With HSE06 + Boltzmann transport with a constant relaxation time, we obtain for Hf5NiSn3 (space group P63/mcm) (structure optimized with r2SCAN) (remark: the same calculation in r2SCAN missed its lab check on Hall coefficients for a constant mean free path; a component's sign depends on the scattering that is assumed; so anisotropic that a polycrystal's value can lie far from the mean) an ordinary weak-field Hall coefficient at 295 K (negative if electron-like) (field along a) of -1.87 ×10⁻¹⁰ m³/C, an ordinary weak-field Hall coefficient at 295 K (negative if electron-like) (field along c) of -2.29 ×10⁻¹⁰ m³/C and an ordinary weak-field Hall coefficient at 295 K (negative if electron-like) (averaged over directions) of -2.01 ×10⁻¹⁰ m³/C.
Calculations on the reaction MoCl5(g) + 5/2 chd(g) → Mo(s) + 5/2 C6H6(g) + 5 HCl(g) (chd: 1,3-cyclohexadiene) with RPBE//rev-vdW-DF2 (remark: this method missed its lab check, putting depositions too far uphill) yield an electronic reaction energy of -0.17 eV, a reaction free energy with each gas at 1 bar (200 °C) of -3.01 eV, a reaction free energy with each gas at 1 bar (300 °C) of -3.50 eV and a reaction free energy with each gas at 1 bar (400 °C) of -4.00 eV.
Calculations on scission of surface-bound CH3N(C)CH3 into surface-bound N(CH3)2 and a carbon adatom on the Al/Ni termination of NiAl(110) with r2SCAN+rVV10//rev-vdW-DF2 (remark: the same calculation in rev-vdW-DF2 missed its lab check) yield an activation barrier from the adsorbed reactant of 1.01 eV.
With PBE0-D3(BJ)/SMD//B3LYP-D4, we obtain for the Si-C hydrolysis step in acidic wet etching of low-k OSG (modeled by the SiF3-CH3 cluster) with aqueous H3O⁺ (extra explicit waters: 4, etchant: 1 M, mechanism: associative) (remark: this method missed its lab check; probably too high, as the hydronium must stay beside the bond) a Gibbs energy barrier at 25 °C (largest rise from the reactants or any minimum reached first) of 164.9 kJ/mol and a log10 of the Eyring rate per bond in s⁻¹ (25 °C, 1 mol/L of etchant) of -16.1.
With rev-vdW-DF2//r2SCAN+rVV10, we obtain for the reaction O-H* + O-AlCl2* → (O)2AlCl* + HCl (later ligand exchange; following O-H* + AlCl3 → O-AlCl2* + HCl; the grafted Al is bonded to one O and two OH of the surface) on (0001)-oriented α-Al2O3 with a hydroxylated surface, 15.3 bridge-bonded OH per nm² (surface cell area 1.37 nm²) (remark: r2SCAN+rVV10 missed its lab check on barriers; the saddle covers only part of the step) an activation barrier of 0.53 eV, a reverse barrier (from the adsorbed products) of 0.15 eV and an overall barrier (largest rise from any state to a later one, desorption included) of 0.79 eV.
Calculations on ZrHF2⁺ → ZrHF⁺ + F (gas phase) with ωB97M-V//ωB97X-D3(BJ) (remark: not checked against measurements) yield a dissociation energy at 0 K of 6.18 eV.
With rev-vdW-DF2//r2SCAN+rVV10, we obtain for the reaction H* + H* → H2(g) (recombinative desorption) at neighbouring atoms of two dimers in one row (Si-H and Si-H) on otherwise adsorbate-free Si0.5Ge0.5(001) 2×1 surface, epitaxially strained to Si (−2.0%) (surface cell area 2.36 nm²) (remark: not checked against measurements; one random arrangement of the alloy) a reaction energy (to the separated products) of 1.49 eV and a reaction energy (to the adsorbed products, before desorption) of 1.51 eV.
Calculations on the reaction O-H* + HfCl4 → O-HfCl3* + HCl at a full inhibitor layer of acetic acid (bound by AcOH + OH* → C2H3O2* + H2O; 3.8 per nm²), less one molecule per cell, on disordered RuO2 on Ru(0001) with an OH density of 3.8 nm⁻² (ruthenium native-oxide model) (1.57 nm² surface unit cell) with r2SCAN+rVV10 (remark: not checked against measurements; from a constrained structure, not a true saddle; one patch of a glass that a learned potential made; the reference layer relaxed to a lower form; the true top may be higher) yield a transition-state energy (relative to the separated reactants) of -1.14 eV, an activation barrier (from the adsorbed state) of 0.72 eV and a shift of the transition-state energy by the inhibitor (inhibited less uninhibited surface, each at its best site) of 0.21 eV.
Calculations on the gas-phase dissociation GeMe3(StBu) → GeMe2(StBu) + CH3 with ωB97M-V//ωB97X-D3(BJ) (remark: not checked against measurements) yield a bond dissociation energy at 0 K of 3.31 eV.
Calculations on zinc-blende GaN co-doped with 2.08% Mg on the cation sublattice and 2.08% O on the anion sublattice (fully relaxed Ga47MgN47O supercell, one special quasi-random structure) with r2SCAN+rVV10 yield an effective coordination number of Ga of 4.0, a mean bond length of Ga of 1.943 Å, an effective coordination number of Mg of 4.0, a mean bond length of Mg of 2.022 Å, an effective coordination number of N of 4.0 and a mean bond length of N of 1.944 Å.
Calculations on the reaction Ru(PhEt)(chd)* → Ru(cyclo[C(CHCH3)CHCHCHCHCH])(chd)* + H* on Ru(0001) precovered with 5.0 O per nm² (1.59 nm² cell, PhEt: ethylbenzene, chd: 1,3-cyclohexadiene) with rev-vdW-DF2 (remark: this method missed its lab check on clean surfaces' barriers; any barrier to entering the layer is left out) yield an energy of the transition state relative to the gas-phase reactant of -1.43 eV.
With r2SCAN+rVV10 on rescaled rev-vdW-DF2 geometries, we obtain for S/Rh(111) (1.8 S atoms per nm², energetically preferred site) (remark: the same calculation in rev-vdW-DF2 missed its lab check on pure metals; the slab may have a lower magnetic state) an adsorption energy (S taken from gaseous H2S minus H2, negative if exothermic) of -2.51 eV.